Computed values

We ran PBE on InAlO₃ [No. 8] and found that its mean bond length at the In site for 4-fold coordination is 2.125 Å.